r²SCAN + transition-state theory predicts that hydrogen interstitial in melt-quenched amorphous InGaZnO<sub>4</sub> (270 K/ps) (averaged over sites) (remark: a learned potential made the glass; not checked against measurements; in r2SCAN it would probably ionise first at some sites) has a log10 of the hop rate (s⁻¹) for the lowest-barrier H jump between metal atoms, charge state -1, 100 °C of 2.1, a log10 of the hop rate (s⁻¹) for the lowest-barrier H jump between metal atoms, charge state -1, 250 °C of 5.2 and a log10 of the hop rate (s⁻¹) for the lowest-barrier H jump between metal atoms, charge state -1, 400 °C of 7.0.